Computed values

* monoclinic CdZn4Te5 (space group Cm): vdW-DF-cx hole effective mass (harmonic mean over directions) 0.204 mₑ
* orthorhombic Li2SrAsH (space group Cmcm): LDA (VWN) hole effective mass (harmonic mean over directions) 0.383 mₑ